With r2SCAN meta-GGA, we obtain for Cd substituting for Si (site 3 of 7) in 21R-SiC (space group R3m) (14.3% Cd) a unit cell dimension a of 3.086 Å, a c of 56.16 Å, a mean dopant–neighbour distance over the 4 closest atoms of 2.280 Å and a relative variation of the volume per atom of 6.752 %.
With HSE06 hybrid DFT, we obtain for a S(O) center (site 2 of 8) in AlGa₃O₈Si (space group #8) (1 in 16) a calculated width of the largest electronic gap close to EF of 3.936 eV and a calculated energy gap between occupied and unoccupied states of 3.936 eV.
Calculations on a neutral Ta vacancy (site 2 of 2) in Hf2Ta2Se7Te (space group Pm) (24-atom cell) with r²SCAN-L yield an average DOS within approximately ±0.4 eV of the Fermi level of 0.320 states/eV per atom.
Calculations on a neutral Va(C) center (next to 2 Nb, 2 Ta and 2 Ti) in C₄Nb₂TaTi (space group #123) (32-atom cell) with r²SCAN+SOC yield an average DOS within approximately ±0.4 eV of the Fermi level of 0.323 states/eV per atom.
Calculations on a Te(S) center (site 2 of 3) in Al₂Ga₆S₃Se₅ (space group #156) (1 in 9) with MACE-MPA-0+D3(BJ) (machine-learned potential) yield a substitution energy of 0.67 eV.
With DFT (PBEsol), we obtain for the (11-20) surface of La4In3 (space group R-3) (14.6 Å film) a surface formation energy of 0.86 J m⁻².
With r²SCAN+D3(BJ)-ATM, we obtain for ScZrZn2 (space group Cmcm) a heat of formation of -0.37 eV per atom.
Calculations on the (101̄0) surface of CuIn₃La₃Pt₂ (space group #189) (20.0 Å film) with r2SCAN meta-GGA yield a surface formation energy of 1.17 J m⁻².
Calculations on the (101) surface of MgNb₂Rh₃ (space group #123) (11.2 Å film) with HSE06 hybrid DFT (remark: doubtful: it includes the strain energy of another functional's geometry) yield a surface formation energy of 2.04 J m⁻².
With vdW-DF-cx, we obtain for CNZr₄ (space group #22) an average DOS within approximately ±0.4 eV of the Fermi level of 0.600 states/eV per atom.
Calculations on the (010) surface of CdMgSSe (space group #26) (14.4 Å film) with PBEsol+D3 (remark: doubtful: it includes the strain energy of another functional's geometry) yield a surface formation energy of 0.58 J m⁻².
With LDA+U, we obtain for a neutral Va(Na) center (site 2 of 3) in Na₅O₆Pu (space group #12) (36-atom cell) a total magnetic moment per cell of 4 Bohr magnetons and a largest single-site spin moment (m_max) of 1.323 Bohr magnetons.
Calculations on TiIrCoGe (space group I-4m2) with DFT (PBEsol) yield a bulk modulus B of 235 GPa.
Calculations on SiZr₂ (space group #139) with r2SCAN meta-GGA yield a heat of formation of -0.74 eV per atom. In experiments on SiZr2 (I4/mcm), the formation enthalpy is -210 kJ/mol (298 K).
Calculations on the (110) surface of Ba2Zr3O8 (space group C2/m) (11.5 Å film) with HSEsol yield a CBM depth below vacuum of 1.02 eV.
Calculations on a neutral Fe(Al) center in Al₃Fe₅ (space group #229) (32-atom cell, Al-rich) with PET-OMat-S (machine-learned potential) yield a defect formation energy of 1.16 eV.